compound  symmetry  case  theory  remark  formation energy [eV]
Ta₂W₂Se₅Te₃  P1, No. 1  neutral V_W center (next to 3 Se and 3 Te), 24-atom supercell, referenced to the pure elements  PET-MAD-S 1.6 (machine-learned potential)  doubtful: it includes the strain energy of another functional's geometry  2.13
MgPd5Bi  P4/mmm  neutral Mg vacancy, 28-atom cell, from the pure elements  r²SCAN  -  3.53